Q: What does harmonic transition-state theory on r2SCAN+rVV10//rev-vdW-DF2 give for the reaction AlHCl2* → AlHCl* + Cl* on Ru(0001) (remark: the same calculation in rev-vdW-DF2 missed its lab check on barriers; the saddle is mainly another motion than the bond's breaking)?
A: The log10 of the rate constant of the forward reaction in s⁻¹ at 200 °C is 11.6, the log10 of the rate constant of the forward reaction in s⁻¹ at 300 °C is 11.7, the log10 of the rate constant of the forward reaction in s⁻¹ at 400 °C is 11.8, the log10 of the reverse rate coefficient in s⁻¹ per surface site at 300 °C, for unit coverages of the reacting species is 8.4 and the reactive sticking coefficient at 300 °C (log10) is 0.0.